First-principles data

compound  space group  method  remark  onset of direct absorption at 1 per μm [eV]  calculated onset above band gap [eV]  onset of direct absorption at 10 per μm [eV]  direct absorption at 589 nm [per μm]  efficiency of an ideal solar cell 0.5 μm thick by direct absorption [%]
C₂₄H₂₀CuN₁₄O₆  P1̄  r2SCAN+rVV10 shifted to the HSE06 gap  -  4.32  0.79  4.76  0.00  0.1
Li2CaSiS4  I-42m  r2SCAN shifted to the HSE06 gap  -  4.69  0.98  4.99  0.00  0.0
Cs5IBr4  Immm  r2SCAN+rVV10 shifted to the HSE06 gap  -  5.25  0.25  5.81  0.00  0.0
Be₂TlF₅  C2/c  r2SCAN shifted to the HSE06 gap  -  6.81  0.86  6.87  0.00  0.0
NpTlKCl₆  P3̄1c  r2SCAN+rVV10 shifted to the HSE06 gap  -  3.24  0.11  4.14  0.00  1.4
AgLaOS  Pcca  r2SCAN shifted to the HSE06 gap  -  3.52  0.14  3.76  0.00  1.2
CdTlBrCl₂  Cmcm  r2SCAN+rVV10 shifted to the HSE06 gap  -  4.03  0.41  4.21  0.00  0.1
CoU2F10·8H2O  P21/c  r2SCAN+U+rVV10 shifted to the HSE06 gap  -  3.53  0.01  7.65  0.00  0.7
Al₄CdO₇  C2/c  r2SCAN shifted to the HSE06 gap  -  5.35  0.44  6.57  0.00  0.0
K3SmGa3B12S12I  P6322  r2SCAN shifted to the HSE06 gap  4f levels left out  3.58  0.14  4.81  0.00  1.1
CeP₂O₆F₂  P3̄m1  r2SCAN+rVV10 shifted to the HSE06 gap  -  3.29  0.17  3.58  0.00  2.2
α-cristobalite SiO₂  -  r2SCAN shifted to the HSE06 gap  -  9.15  1.64  9.55  0.00  0.0
Li3CrH6  R-3c  r2SCAN shifted to the HSE06 gap  -  4.44  0.48  5.09  0.00  0.0
CaN₂F₂  C2/m  r2SCAN+rVV10 shifted to the HSE06 gap  -  8.58  0.12  8.78  0.00  0.0
rhombohedral KIO₃  R3m  r2SCAN shifted to the HSE06 gap  -  3.64  0.01  4.24  0.00  0.7
SrGeO₃  P2₁/c  r2SCAN shifted to the HSE06 gap  -  5.27  0.08  6.11  0.00  0.0
MnPbKBr₅  C2/c  r2SCAN+U+rVV10 shifted to the HSE06 gap  -  4.24  0.11  4.47  0.00  0.0
(NH4)2ZnF4  P21/c  r2SCAN+rVV10 shifted to the HSE06 gap  -  8.29  1.56  8.66  0.00  0.0
hilgardite-type Ba₂B₅O₉Cl  -  r2SCAN shifted to the HSE06 gap  -  7.56  0.59  8.27  0.00  0.0
C15H8Cl5NO  P-1  r2SCAN+rVV10 shifted to the HSE06 gap  -  3.87  0.08  4.68  0.00  0.1
GaLiSi₂O₆  P2₁/c  r2SCAN shifted to the HSE06 gap  -  6.96  0.38  7.85  0.00  0.0
Pb2AcPaS6  R3  r2SCAN+rVV10 shifted to the HSE06 gap  -  2.98  0.29  3.25  0.00  4.2
C14H6Ag2N2O10U  P-1  r2SCAN+rVV10 shifted to the HSE06 gap  -  3.57  0.07  4.33  0.00  0.7
Na3Nd2TbS6  C2/m  r2SCAN shifted to the HSE06 gap  4f levels left out  3.76  0.65  3.82  0.00  0.4